Simulation summary

Crystal & Symmetry & Method & Principal EFG component V$_{zz}$ at the La site [×10²¹ V/m²] & Quadrupole asymmetry parameter for lanthanum & Magnitude of the La quadrupole coupling constant [MHz] & Highest ν$_{NQR}$(La) [MHz] & Principal EFG component V$_{zz}$ at the Ag site [×10²¹ V/m²] & Quadrupole asymmetry parameter for silver \\
\hline
AgLa$_{2}$Sb & P4/mmm & r²SCAN+rVV10 & 3.93 & 0.10 & 19.6 & 4.19 & -4.91 & 0.00 \\